DFT results

At the r2SCAN level, an O atom (neighbours Zn at 2.00 Å (which has 4 O), Zn at 2.05 Å (4 O), In at 2.14 Å (5 O), In at 2.29 Å (4 O); 2.5 Å from the defect) at an O vacancy (charge +1; the missing O was bonded to 3 In and 1 Ga; nearest metals In at 2.0 Å, In at 2.2 Å, In at 2.3 Å, Ga at 2.9 Å and Zn at 3.2 Å) in amorphous In-Ga-Zn oxide (In:Ga:Zn = 3:1:2) (remark: a learned potential made the glass; this form is never the stable one in HSE06) shows an atomic s spin population ρ_s in the PAW sphere of 0.009 electrons and a n_p↑ − n_p↓ within the atomic PAW sphere of 0.089 electrons.
According to HSE06 on r2SCAN+rVV10 geometries, monoclinic (P21/c) ZrO2 with Si on 12.5% of the cation sites (stress-free, one quasi-random Zr28Si4O64 cell) (remark: not checked against measurements; the monoclinic phase is strongly distorted; a more distorted form of the stress-free monoclinic phase is lower) has a calculated band gap (counting any defect levels) of 5.5 eV.
At the r2SCAN+rVV10 level, the reaction Mg-O + H2O → Mg-OH + H-O of one molecule with one Mg-O bond in a-MgSiO3 (at one 1.97 Å bond picked for a low transition state and for a low product, with the attacked Mg bonded to 4 O, and the leaving O to 1 Si and 2 Mg at angles of 91° and 141° to the bond) (remark: a learned potential made the glass; other bonds change too; the attacked bond doesn't fully break) shows a ZPE(products) − ZPE(free reactant molecule) − ZPE(empty glass) of 0.12 eV.
According to PBEsol on HSE06 geometries, the hydrogen-fluorine pair (H_i–F_O) in HZO (space group Pc, #7) (ferroelectric orthorhombic phase with alternating (001) planes of Hf and Zr, q = +1, S = 1/2, at the O site neighboring 1 Hf and 2 Zr at 2.11 Å on average, near-C1 symmetry) (remark: this charge is never the stable one) has a combined contribution of all fluorine atoms to the net spin magnetisation of 0.01 electrons, a combined contribution of all hydrogen atoms to the net spin magnetisation of 0.00 electrons, a combined contribution of all hafnium atoms to the net spin magnetisation of 0.17 electrons, a combined contribution of all oxygen atoms to the net spin magnetisation of 0.30 electrons and a combined contribution of all zirconium atoms to the net spin magnetisation of 0.52 electrons.
According to r2SCAN-D4//ωB97X-D3(BJ), the gas-phase dissociative ionization e⁻ + BCl2(NMe2) → BCl(NMe2) + Cl⁺ + 2 e⁻ (remark: not checked against measurements) has a thermodynamic threshold energy at 0 K of 18.02 eV.
At the DD-PBE0 on HSE06 geometries level, scandium at the silicon position (Sc_Si) in alpha-quartz silica (space group P3_221, #154) (charge 0, spin 1/2, about C1 symmetry, nucleus: O with 1 Si at 1.67 Å and 1 Sc at 2.11 Å, with the most spin) (remark: HSE06, which gave the structure, may spread the hole too far) shows a ¹⁷O isotropic hyperfine coupling constant of -56.3 MHz, an A_dip(¹⁷O) (A∥ = A_iso + 2A_dip) of -134 MHz, a ¹⁷O quadrupole coupling constant of -15.4 MHz and a Voronoi spin population of the atom of 0.909 electrons.
At the PBEsol on r2SCAN+rVV10 geometries level, rutile TiO2 with 2 Ti replaced by Al and 1 oxygen vacancy in a supercell of 8 formula units (most stable configuration found, (001)-oriented film, -2% in-plane biaxial strain, Cm symmetry, axes of the ideal rutile cell, a ≤ b) (remark: not checked against measurements) shows a mean Born effective charge Z*_aa of O of -2.61 e, an average Z*_bb(O) of -2.61 e and an average Born effective charge of O along the c axis of -3.02 e.
According to HISS, defect complex V_O + 2 H near the heterointerface of an amorphous Al2O3 film on amorphous InGa3Zn2O8 (z = 1.2 Å into amorphous Al2O3, with z = 0 at interface 1) (remark: one site in one model; a nearby site is lower; a lower state of another sort isn't counted; includes a wider rearrangement of the stack; a lower structure may be missing; the passivant doesn't stay bonded at the defect; its depth differs with its charge; not checked against measurements) has a DFT reaction energy of passivation against H2 molecules, E_F at mid-gap in amorphous InGa3Zn2O8 (negative values exothermic) of -3.17 eV.
According to PBEsol ΔSCF on r2SCAN+rVV10 geometries, a C atom (bonded to 2 H and 2 C; one of 2 alike) of intact adsorbed butanal on amorphous HfO2 with 6.7 OH per nm² (coverage 0.84 per nm²) (remark: its lab check passed, but had no case like this; one small patch, and a learned potential made the glass; a bond of the surface opens) has a C 1s binding energy (referenced to the vacuum level of the adsorbate-free surface, calibrated to one measured line) of 289.43 eV.
At the r2SCAN+rVV10 level, Ag_2 cluster on the clean GaAs(110) surface (most stable of the structures adsorbed flat) shows a shortest Ag-Ag bond length in the cluster of 2.66 Å, a shortest distance to a surface As atom of 2.58 Å, an overall charge state of the cluster from Bader charge analysis of 0.14 e, a Hirshfeld-partitioned net spin moment on the supported cluster of 0.0 μB and an energy to detach the cluster from the support with its shape held frozen (positive if bound) of 2.95 eV.
At the PBEsol + Landauer transport level, P at the Σ3 (110) twist grain boundary in bcc Mo (substituting for Mo, 4.75 solute atoms per nm²) (remark: the same calculation in r2SCAN missed its lab check on pure metals' clean boundaries; the solute changed the boundary's structure; may not be converged) shows a solute-induced increase in specific grain boundary resistance of 0.163 fΩ m², a resistance-area product of 0.904 fΩ m², an average electron reflection coefficient of 52.0 % and a ballistic Landauer conductance per unit area of 0.5751 ×10¹⁵ S/m².
According to r2SCAN, a Zn atom (bonded to 5 O; to 4 O without the defect; 3.89 Å from the defect) at interstitial H (charge -1; as H on metal; nearest metals In at 1.9 Å, In at 1.9 Å, In at 2.8 Å, Zn at 3.0 Å and Zn at 3.2 Å) in amorphous oxide with a metal composition of In:Ga:Zn = 5:1:6 (remark: not checked against measurements; a learned potential made the glass; usually not the lowest form at this charge; without the cell's charged background, about 0.2 eV higher per unit of positive charge; with the core hole its sign may differ) has a Zn 1s binding energy shift in the initial-state approximation, relative to the Zn mean in the pristine film of -0.04 eV and an initial-state ΔBE(Zn 1s) vs. the same atom without the defect of -0.38 eV.
According to rev-vdW-DF2, an ordered monolayer of the phosphonic acid C6H7O3P (R-PO(OH)2 → RPO3* + H2, R = phenyl) on Ru(0001) (clean surface) (Γ = 4.54 molecules nm⁻², 2/cell) (remark: this kind of calculation missed its lab check; such changes were mostly too negative) has a ΔΦ of -1.37 eV.
According to RPBE, Mg at the coincidence interface of Rh(111) with Ti-terminated TiN(111) (one solute atom per 1.00 nm², matched at 16:13 surface cells, rotated by 13.9°, TiN strained by -0.4% and -0.4%) (remark: not checked against measurements; an idealized interface, with no sites tried inside the TiN) has a segregation energy at the preferred site with respect to the substitutional position in bulk Rh (negative = exothermic) of -0.13 eV.
According to HSE06 (partly with r2SCAN force constants) + T-matrix and Boltzmann transport, interstitial Al in diamond cubic Si (space group Fd-3m) (charge +1, no free-carrier scattering) (remark: the same calculation in r2SCAN missed its lab check on dopants that give free carriers; from a small supercell, whose images affect the defect strongly) has a critical defect concentration for a 10% drop in κ_L at 300 K of 1.3e+19 cm^-3 and a critical defect concentration for a 50% drop in κ_L at 300 K of 2.5e+20 cm^-3.
At the r2SCAN-D4//ωB97X-D3(BJ) level, the gas-phase dissociative electron attachment e⁻ + InMe2(nBu) → InMe2 + nBu⁻ (remark: not checked against measurements) shows a thermodynamic threshold energy at 0 K of 2.43 eV.